A Zn substitutional on Al neighboring a S substitutional on N in wurtzite AlN (P6₃mc) (charge +1, spin 1/2, about Cs symmetry, nucleus: N with 3 Al at 1.85 to 1.89 Å and 1 Zn at 1.91 Å, 3.36 Å from the atom with the most spin, mean of 2 alike) was studied in r2SCAN on HSE06 geometries (remark: in a test radical the isotropic part was over 25% off the all-electron value), where its ¹⁴N Fermi contact hyperfine constant equals 2.89 MHz and its nitrogen-14 anisotropic hyperfine parameter (A∥ − a)/2 equals 3.41 MHz.